Simulation summary

crystal & space group & case & method & hydrostatic stress σ$_h$ (tension positive) at 0.8% average linear strain [GPa] & hydrostatic stress σ$_h$ (tension positive) at 2% average linear strain [GPa] & hydrostatic stress σ$_h$ (tension positive) at 4% average linear strain [GPa] & hydrostatic stress σ$_h$ (tension positive) at 6% average linear strain [GPa] & hydrostatic stress σ$_h$ (tension positive) at 8% average linear strain [GPa] & hydrostatic stress σ$_h$ (tension positive) at 10% average linear strain [GPa] \\
\hline
AlAs & F$\bar{4}$3m & under hydrostatic tension & r2SCAN & 1.73 & 3.98 & 6.95 & 9.11 & 10.7 & 11.6 \\
GaSb & F$\bar{4}$3m & under hydrostatic tension & PBEsol & 1.17 & 2.67 & 4.58 & 5.92 & 6.83 & 7.39 \\